Computed values

O-doped wurtzite GaN with O on 12.5% of anion sites and charge-compensating vacancies on 4.17% of cation sites, Ga46N42O6 supercell, zero stress, monodomain
functional: r2SCAN
remark: not checked against measurements
piezoelectric constant e33: 0.75 C/m²
piezoelectric constant e31: -0.41 C/m²
piezoelectric constant e15: -0.29 C/m²
piezoelectric constant e31,f of a clamped film: -0.59 C/m²

w-AlN:In with In at 50% of cation sites, zero external stress, random alloy modelled by one Al24In24N48 SQS, no domain walls
functional: LDA
remark: not checked against measurements
piezoelectric constant e33: 1.34 C/m²
piezoelectric constant e31: -0.62 C/m²
piezoelectric constant e15: -0.43 C/m²
piezoelectric constant e31,f of a clamped film: -1.08 C/m²

Pca21-phase Hf0.5Zr0.5O2 doped with 3.12% Gd and 3.12% Ga (cation-site basis) and containing 1.56% compensating O vacancies (O-site basis), at zero stress, single quasirandom Hf15Zr15GdGaO63 supercell without domain walls, tensor axes: 1 long axis, 3 along P (P = 0 in fluorite)
functional: LDA
remark: not checked against measurements
piezoelectric constant e33: -1.29 C/m²
piezoelectric constant e31: -0.57 C/m²
piezoelectric constant e32: -1.33 C/m²
piezoelectric constant e15: 0.00 C/m²
piezoelectric constant e24: 0.89 C/m²

Mg/Sn co-substituted wurtzite GaN with cation-site fractions of 4.17% Mg and 4.17% Sn, zero external stress, random alloy modelled by one Ga44Mg2Sn2N48 SQS, no domain walls
functional: LDA
remark: not checked against measurements
piezoelectric constant e33: 0.89 C/m²
piezoelectric constant e31: -0.49 C/m²
piezoelectric constant e15: -0.34 C/m²
piezoelectric constant e31,f of a clamped film: -0.72 C/m²